Within DFT (r2SCAN), Al2 N1 P1 (R3m, no. 160) ([1-100] axis strained uniaxially by +0.8%) (remark: without LO-TO splitting) is found to have a highest Γ-point phonon frequency of 657 cm-1.

SiSn (P-3m1) was studied in PET-MAD-S 1.6 (machine-learned potential) (remark: without LO-TO splitting), where its highest Γ-point phonon frequency equals 409 cm-1.

Within PET-OMat-S (machine-learned potential), O5 V1 W1 (Pmma, no. 51) (remark: without LO-TO splitting) is found to have a highest Γ-point phonon frequency of 806 cm-1.

GeSi2 (P3m1) (-0.8% biaxial strain in the (11-20) plane) was studied in GFN1-xTB (tight binding) (remark: without LO-TO splitting), where its highest Γ-point phonon frequency equals 448 cm-1.